Computed values

PET-OMAD-S (machine-learned potential) run on tetragonal SrSnSe₂ (P4/mmm, no. 123) (remark: doubtful: the cell and its end members may not have kept one structure) finished: mixing enthalpy with respect to Fm3̄m SnSe and Fm3̄m SrSe = 3.362 meV atom⁻¹